{"compound": "Re2C", "space_group": "P63/mmc", "method": "r2SCAN", "rigidity modulus [GPa]": 282, "Young's modulus of elasticity [GPa]": 693}
{"compound": "BaMo3Te3", "space_group": "P6_3/m", "method": "r²SCAN+rVV10", "rigidity modulus [GPa]": 33, "Young's modulus of elasticity [GPa]": 83}
{"compound": "Pd2Cu", "space_group": "I4/mmm", "method": "r2SCAN", "rigidity modulus [GPa]": 55, "Young's modulus of elasticity [GPa]": 148}
{"compound": "SnGeO4", "space_group": "Pbcn", "method": "r2SCAN", "rigidity modulus [GPa]": 118, "Young's modulus of elasticity [GPa]": 302}